With PBEsol, we obtain for ScTaH2 (Pmmm) a lowest zone-center optical phonon frequency (negative if imaginary) of 142.6 1/cm.

With EAM (force field), we obtain for the Co-Pt-Cu compound CoPt2Cu (R3m) a lowest zone-center optical phonon frequency (negative if imaginary) of 60.50 1/cm.

Calculations on wurtzite GaSb (P63mc) (-1.5% uniaxial strain along [11-20]) with PBEsol yield a lowest zone-center optical phonon frequency (negative if imaginary) of 36.23 1/cm.

Calculations on scandium nitride (P6_3/mmc) with PBE yield a lowest zone-center optical phonon frequency (negative if imaginary) of 235.2 1/cm.

With PET-OMAD-S (machine-learned potential), we obtain for In7BAs8 (Pmm2) a lowest zone-center optical phonon frequency (negative if imaginary) of 34.02 1/cm.

With r2SCAN, we obtain for Si2CGe (P3m1) (-3.6% uniaxial strain along [0001]) a lowest zone-center optical phonon frequency (negative if imaginary) of 93.39 1/cm.

With PBE+D3(BJ), we obtain for trigonal Te (P3221) (+3.6% uniaxial strain along [0001]) a lowest zone-center optical phonon frequency (negative if imaginary) of 76.86 1/cm.

With PBEsol, we obtain for FeAsCl (Pmn2_1) (at 7.5 GPa) a lowest zone-center optical phonon frequency (negative if imaginary) of 149.0 1/cm.

Calculations on the Zr-Ti-Co-Bi compound ZrTiCo2Bi2 (P-4m2) with PBEsol yield a lowest zone-center optical phonon frequency (negative if imaginary) of 72.30 1/cm.

With GFN1-xTB (tight binding), we obtain for Al4PAs3 (Amm2) (+3.6% shear strain between [001] and [010]) a lowest zone-center optical phonon frequency (negative if imaginary) of 46.41 1/cm.

With PET-OMAD-S (machine-learned potential), we obtain for a sheet of MoSe2 (+2% uniaxial strain in its plane, at right angles to a shortest lattice vector, other dimensions held) a lowest zone-center optical phonon frequency (negative if imaginary) of 160.9 1/cm.

With PBEsol, we obtain for MgS (P63mc) a lowest zone-center optical phonon frequency (negative if imaginary) of 33.88 1/cm and an average high-frequency dielectric constant of 4.143. In the lab, MgS (rock-salt, Fm-3m) shows an electronic permittivity of 5.11.

Calculations on PbMgSeTe (R3m) (on the lattice of PbCdSeTe) with PBEsol yield a lowest zone-center optical phonon frequency (negative if imaginary) of 59.12 1/cm.

Calculations on bismuth tantalum carbide (BiTaC2) (R3m) with LDA yield a lowest zone-center optical phonon frequency (negative if imaginary) of 61.17 1/cm.

With PET-OMat-S (machine-learned potential), we obtain for the Re-Co-Tl-Ga compound Re2Co4TlGa (R-3m) (remark: not the ground state) a lowest zone-center optical phonon frequency (negative if imaginary) of 83.84 1/cm.

Calculations on chalcopyrite magnesium silicon nitride (at 7.5 GPa) with PBE yield a lowest zone-center optical phonon frequency (negative if imaginary) of 301.5 1/cm and an average high-frequency dielectric constant of 4.392.